Formula, Symmetry, System, Method, Remark, Result
Ta6Cr5Mn(001) slab, Immm, 6.5 Å film, r2SCAN+SOC, -, surface energy σ 2.7 J m⁻²
W3Ag, Immm, -, EAM (force field), doubtful: it relaxed to a cell whose proportions differ from the given one's by over 8%; without LO-TO splitting, top zone-centre optical mode 227 1/cm
MgSc2MnO6, R-3, "(11-20) surface, 10.5 Å film", HSEsol, -, net magnetization 0.3 μB/atom
Zr4IrGa(100) slab, I422, 6.6 Å film, hybrid DFT (HSE06), doubtful: it includes the strain energy of another functional's geometry, surface energy σ 2.0 J m⁻²
V3Ga2, P4/mbm, "(100) surface, 6.5 Å film", BEEF-vdW, -, DOS within ~0.2 eV of E_F 1.089 states/eV per atom
Nb6WRh, I4/mmm, "v_W^0, 32-atom cell, from the pure elements", BEEF-vdW, doubtful: it includes the strain energy of another functional's geometry, defect formation energy 2.2 eV
Cs2MgBr3Cl, Immm, -, DFT (r2SCAN), -, shear modulus (VRH average) 7.67 GPa; Young's modulus (Voigt–Reuss–Hill average) 20.22 GPa; formation energy referenced to the I4/mmm phases of Cs2MgCl4 and Cs2MgBr4 -4.728 meV atom⁻¹; ν_H 0.318; polycrystalline longitudinal elastic wave velocity v_l 2.752 km/s; isotropic aggregate V_S 1.423 km/s
Bi3SbW2O12, Cm, -, DFT-PBEsol, doubtful: the cell and its end members may not have kept one structure, formation energy referenced to the C2/m phases of Bi2WO6 and Sb2WO6 -0.965 meV atom⁻¹